Calculated properties

* trigonal TiNi2P2 in No. 164: WC (remark: doubtful: the average over energy may be far from the value at the Fermi level itself, and can even change the other way) density of states within about 0.2 eV of the Fermi energy 0.793 states/eV per atom
* rhombohedral BaIr2Cu in No. 160, (0001) plane strained biaxially by -1.2%: r2SCAN-L density of states within about 0.2 eV of the Fermi energy 1.048 states/eV per atom, Fermi velocity averaged over the Fermi surface 2.488 10⁵ m/s, E(ε) − E(0) 7.666 meV atom⁻¹, mean in-plane normal stress in the tension-positive convention -4.386 GPa
* orthorhombic AuAg3 in No. 25: SCAN+rVV10 density of states within about 0.2 eV of the Fermi energy 0.239 states/eV per atom, Fermi velocity averaged over the Fermi surface 11.88 10⁵ m/s
* orthorhombic Ta2NbSi in No. 40, (010) plane strained biaxially by -0.5%: HSE03+SOC density of states within about 0.2 eV of the Fermi energy 0.898 states/eV per atom, E(ε) − E(0) 0.784 meV atom⁻¹, mean in-plane normal stress in the tension-positive convention -1.487 GPa
* monoclinic OsGaOCl4 in No. 12: hybrid DFT (HSE06) density of states within about 0.2 eV of the Fermi energy 0.272 states/eV per atom
* tetragonal HfRhPtAl in No. 119: optB86b-vdW density of states within about 0.2 eV of the Fermi energy 0.220 states/eV per atom, Fermi velocity averaged over the Fermi surface 3.712 10⁵ m/s
* tetragonal HfTiMnIr in No. 99: hybrid DFT (HSE06) density of states within about 0.2 eV of the Fermi energy 0.107 states/eV per atom, polycrystalline shear modulus in the Voigt-Reuss-Hill approximation 126.5 GPa, E_Hill 317.2 GPa, C11 418.0 GPa, C12 107.3 GPa, C13 114.0 GPa
* tetragonal SrY3Zn2 in No. 123: DFT (r2SCAN) density of states within about 0.2 eV of the Fermi energy 1.290 states/eV per atom, isotropically averaged Drude plasma energy 2.988 eV, free-carrier plasma energy in the ab plane 3.280 eV, c-axis unscreened plasma energy 2.294 eV, bulk resistivity × MFP, directional mean 15.17 10⁻¹⁶ Ω m², product of resistivity and electron mean free path in the ab plane 13.04 10⁻¹⁶ Ω m²
* tetragonal V2Mn in No. 139, -1.5% (110) biaxial strain, out-of-plane dimension fixed: DFT (r2SCAN) density of states within about 0.2 eV of the Fermi energy 0.451 states/eV per atom, Fermi velocity averaged over the Fermi surface 5.358 10⁵ m/s, E(ε) − E(0) 9.174 meV atom⁻¹, mean in-plane normal stress in the tension-positive convention -8.480 GPa
* orthorhombic Ni2CoIn3 in No. 65: DFT (LDA) density of states within about 0.2 eV of the Fermi energy 0.611 states/eV per atom
* TaZrWSi6 in Fmm2: DFT (r2SCAN) density of states within about 0.2 eV of the Fermi energy 0.207 states/eV per atom
* ScPd2Cu in I4/mmm: DFT (r2SCAN) density of states within about 0.2 eV of the Fermi energy 0.301 states/eV per atom, Fermi velocity averaged over the Fermi surface 6.848 10⁵ m/s, isotropically averaged Drude plasma energy 5.117 eV, free-carrier plasma energy in the ab plane 4.520 eV, bulk resistivity × MFP, directional mean 13.75 10⁻¹⁶ Ω m², product of resistivity and electron mean free path in the ab plane 17.54 10⁻¹⁶ Ω m²